Computed values

r2SCAN predicts that Y8O5N (C222) has an E_form of -2.47 eV atom⁻¹.

PBEsol predicts that rhombohedral Hf2ZrNbN4 (R-3m, No. 166) has an E_form of -1.72 eV atom⁻¹.

HSE06+D3(BJ) gives monoclinic Te6As7P (Pm, No. 6) (remark: doubtful: it includes the strain energy of another functional's geometry) an E_form of 0.10 eV atom⁻¹.

r2SCAN gives monoclinic Mg2Cd3ZnTe6 (Cm, No. 8) an E_form of -0.72 eV atom⁻¹.

optB86b-vdW predicts that tetragonal AgBF5 (P4/n, No. 85) (remark: doubtful: it includes the strain energy of another functional's geometry) has an E_form of -2.19 eV atom⁻¹.

r2SCAN gives NaLiRu2O6 (C2) an E_form of -1.35 eV atom⁻¹.

rev-vdW-DF2 gives tetragonal Sr2Cu6As5 (I4/mmm, No. 139) (remark: doubtful: it includes the strain energy of another functional's geometry) an E_form of -0.35 eV atom⁻¹.

r²SCAN+D3(BJ) predicts that rhombohedral GeHfO3 (R3m, No. 160) has an E_form of -2.66 eV atom⁻¹.

r2SCAN predicts that Sc6HfZrO2 (Cm) has an E_form of -1.27 eV atom⁻¹.

LDA gives ScTi3 (Cmcm) (remark: doubtful: it includes the strain energy of another functional's geometry) an E_form of 0.08 eV atom⁻¹.

PBEsol gives rhombohedral Y2Pd6B (R-3m, No. 166) an E_form of -0.85 eV atom⁻¹.

GAM predicts that monoclinic Au6In2Bi3Sb (Pm, No. 6) (remark: doubtful: it includes the strain energy of another functional's geometry) has an E_form of 0.08 eV atom⁻¹.